First-principles data

With optPBE-vdW, we obtain for Be3ZnTeS3 (space group R3m, No. 160) an enthalpy of formation of -0.88 eV/atom.

With r2SCAN meta-GGA, we obtain for U3RuRh2Sn3 (space group P-6, No. 174) an enthalpy of formation of -0.58 eV/atom.